Simulation summary

Compound  Case  Method  Remark  Bond length C-H [Å]  Bond length C-N [Å]  Height above the adsorbate-free surface's top heavy atom [Å]
clean Ru(0001)  C atom (bonded to 3 H and N; one of 4 alike) of intact adsorbed Mo(NtBu)2(NMe2)2, adsorbed at a surface density of 0.63 × 10¹⁴ per cm²  r2SCAN+rVV10  partly dissociated, with a bond stretched by over 18%  1.10  1.45  3.3